isolated slab with 8 metal-atom layers built from bulk Fm-3m ZrO2 in the (110) orientation, 3 H2O(ads) per side per cell, cell area 36 Å²
functional: r2SCAN+rVV10
remark: this method missed its lab check; the film left that phase as it relaxed, and what it became depends on the search; rough, as the bare film leaves this phase
ΔE per adsorbed H2O with respect to the clean film (negative when adsorption is favored): -1.518 eV

polar o-phase (Pca21) HfO2 (011) film with 8 layers of metal ions and vacuum on both sides, polar axis ∥ c, double-sided NH3 adsorption at 3 per 37 Å² per face
functional: r2SCAN on r2SCAN+rVV10 geometries
remark: not checked against measurements; includes the effect of the field from its faces' net charge; rough, as the bare film leaves this phase
ΔE per adsorbed NH3 with respect to the clean film (negative when adsorption is favored): -0.730 eV

a free-standing (001) film of 6 cation layers cut from polar orthorhombic (Pca21) Hf0.5Zr0.5O2, polar axis c, Hf and Zr in alternate planes, with 1 × (F⁻ added on the positive face and H⁺ added on the negative face) per 26 Å² cell
functional: one-shot HSE06 on r2SCAN+rVV10 orbitals and geometries
remark: not checked against measurements; rough, as the bare film leaves this phase
total-energy change per pair of compensating surface charges, relative to the bare film, with HF consumed (negative if favored): -0.990 eV